Calculated properties

LuPd2Si (space group Pnma), (111) surface
functional: r2SCAN
workfunction: 3.98 eV